Computed values

With GGA-PBE, we obtain for a 2D form of Ga6TeSe5 an E_mix (reference: GaTe and GaSe sheets of the same type) of 5.663 meV/atom.